Calculated properties

At the HISS level, an As dangling bond (backed by one Al, one Ga and one In) near the interface of Al2O3 on As-terminated In0.5Ga0.5As(001) (1.0 Å into the In0.5Ga0.5As from interface 2, the lower As-terminated (001) face of In0.5Ga0.5As against Al2O3, total charge +1, reaction: As-H → bare As + H in a nearby bond) (remark: one path at one site in one model; the bonds that change differ from those named; an end point may not be fully relaxed; the products have a lower arrangement; not checked against measurements) shows an energy of the final state relative to the neutral passivated site alone and a hole at the valence edge of In0.5Ga0.5As of 0.71 eV.